First-principles data

Formula  Symmetry  System  Functional  Result  experiment
monoclinic K₂Li₂ThS₄  No. 12  substitutional Ba on the K site, sublattice concentration 1/8  DFT (r2SCAN)  lattice parameter a 14.98 Å; b lattice parameter 4.118 Å; unit-cell parameter c 7.542 Å; ⟨d⟩ from the doped site to its 10 NNs 3.407 Å; change in cell volume per atom -0.930 %  -
Zr2CS MAX phase  P63/mmc  -  DFT (r2SCAN)  lattice parameter a 3.428 Å; unit-cell parameter c 12.20 Å; mass per unit volume 6.061 g cm⁻³; average distance from each atom to its closest neighbor 2.418 Å; shortest interatomic distance d_min 2.327 Å  a = 3.4, c = 12.13 Å (MAX phase), density = 6.2 g/cm³ (theoretical density from lattice parameters)